Simulation summary

Within HSE06, a (101) slab of ZnBeGe₂N₄ (space group No. 82) (terminated by half a layer of Zn over N, from the bulk band edges) is found to have an ionization potential of 6.53 eV.
Co_Zn in ZnInGeAs₃ (space group No. 8) was studied in r2SCAN+rVV10 with HSE06 band edges, where its unpaired electrons (charge 0) equals 3.
Sr₄Pt (space group No. 64) was studied in r2SCAN+rVV10, where its nearest neighbours (Sr–Pt) equals 2.95 Å.
Within r2SCAN+rVV10 with HSE06 band edges, V_As in K₂LiInAs₂ (space group No. 64) (Wyckoff position 8f (0, 0.1, 0.23)) (remark: further charges may be stable) is found to have a unpaired electrons (charge +1) of 0.00, a unpaired electrons (charge 0) of 1 and a unpaired electrons (charge -1) of 0.00.
Within r2SCAN, a (001) slab of stannite-type Cu₂FeGeSe₄ (terminated by half a layer of Cu over 2 Se, from the bulk band edges) is found to have an electron affinity of 4.39 eV.
A (001) slab of IrSbS (space group No. 29) (terminated by Sb over Ir and, on the other side, terminated by S over Ir) was studied in r2SCAN, where its mean surface energy equals 1.30 J/m² and its mean tensile surface stress averaged over directions equals 0.2 N/m.
Mg_La in pyrochlore La₂Zr₂O₇ was studied in r2SCAN with HSE06 band edges (remark: further charges may be stable), where its unpaired electrons (charge +2) equals 1, its unpaired electrons (charge 0) equals 1 and its unpaired electrons (charge -1) equals 0.00.
A (010) slab of Gd₂WO₆ (space group No. 19) (terminated by Gd over O, from the bulk band edges) was studied in HSE06, where its electron affinity equals 2.82 eV.
Within r2SCAN, a (01-12) slab of Ni₃Pd₂ (space group No. 166) (terminated by half a layer of Ni over Ni and Pd) is found to have an outer atoms move out from slab middle (Ni) of -0.46 Å.
A (110) slab of 6H-SrIrO₃ (space group No. 15) (terminated by half a layer of Sr₂Ir₂ over O) was studied in r2SCAN, where its mean surface energy equals 1.11 J/m² and its mean tensile surface stress averaged over directions equals 0.2 N/m.
The (10-10) surface of La2O2Se (space group P-3m1) (ending in half a plane of Se over LaO, from the bulk band edges) was studied in r2SCAN, where its ionization potential equals 5.54 eV.
A (130) slab of Sc₃PN (space group No. 63) (terminated by P over Sc) was studied in r2SCAN, where its work function equals 3.16 eV.
Ar interstitial migration in rutile GeO₂ (neutral) was studied in r2SCAN, where its migration barrier (along [0 0 1]) equals 0.20 eV and its upper bound on the migration barrier (in all three dimensions) equals 1.62 eV.
Sn on Hf's site next to a vacancy of Hf in monoclinic HfO2 (space group P21/c) was studied in r2SCAN (remark: the host may rearrange around Sn_Hf–v_Hf(-2); Sn_Hf–v_Hf can rearrange into a lower defect), where its metastable transition level above valence band (-2/-3) equals 1.36 eV.
ordered Ba₁.₅Sr₀.₅Pt (space group No. 12) was studied in r2SCAN+rVV10, where its layer thickness between outermost nuclei equals 3.46 Å, its layer spacing in the crystal equals 7.30 Å and its shortest contact between layers equals 4.73 Å.
A (101) slab of trirutile Li₂TiF₆ (terminated by LiF over F, from the bulk band edges) was studied in r2SCAN, where its electron affinity equals 4.22 eV.
A (101) slab of ScRuGa (space group No. 74) (terminated by half a layer of Ga over Sc) was studied in r2SCAN, where its surface energy equals 1.60 J/m².
V_Sc (q = 0) in Sc₃AgAu₂ (space group No. 123) (Wyckoff 1a, (x, y, z) = (0, 0, 0), Sc-rich chemical potentials) was studied in r2SCAN, where its unrelaxed formation energy equals 2.36 eV and its change of net moment equals 0.0 μB.
Si_Cu in Cu₂CdSiSe₄ (space group No. 31) was studied in HSE06, where its transition level above valence band (+3/+1) equals 0.26 eV, its transition level below conduction band (+3/+1) equals 1.31 eV, its transition level above valence band (+1/0) equals 1.55 eV and its transition level below conduction band (+1/0) equals 0.02 eV.
Within r2SCAN, a (001) slab of double perovskite LiLa₂OsO₆ (terminated by half a layer of La₂O₂ over 2 O, LiOs, 2 O, La₂O₂ and 2 O) is found to have an outer atoms move out from slab middle (O) of 0.02 Å and an outer atoms move out from slab middle (La) of -0.49 Å.
Within r2SCAN with HSE06 band edges, Sc_Mg in perovskite KMgF₃ (space group No. 221) is found to have a zero phonon line (hole capture at charge 0) of 8.03 eV, a relaxation energy (hole capture at charge 0) of 1.69 eV, a mean phonon energy (hole capture at charge 0) of 58 meV, a lower bound on the Huang Rhys factor (hole capture at charge 0) of 29.0, a classical barrier to nonradiative capture (hole capture at charge 0) of 5.93 eV and an emission peak if radiative (hole capture at charge 0) of 6.34 eV.
Within r2SCAN+rVV10 with HSE06 band edges, F on S's site in Nb2S9 (space group P-1) (site 2i at 0.4 0.09 0.21) is found to have a unpaired electrons (charge +1) of 0.00, a unpaired electrons (charge 0) of 1 and a unpaired electrons (charge -1) of 0.00.
F on O's site in ZnSe2O5 (space group Pbcn) (site 4c at 0 0.43 0.25, in equilibrium with the phases into which the crystal would decompose) was studied in r2SCAN with HSE06 band edges, where its formation energy with Fermi level at valence band top (charge +1) equals -0.93 eV, its formation energy with Fermi level at valence band top (charge 0) equals 1.53 eV and its formation energy with Fermi level at valence band top (charge -1) equals 4.09 eV.
C interstitial migration in cuprite Cu₂O (neutral) was studied in RPA+ on r2SCAN's orbitals (remark: In r2SCAN the search met a form with two or more host atoms on other elements' sites, 1.3 eV under the path's top; this method missed its lab check), where its migration barrier (in all three dimensions) equals 1.85 eV.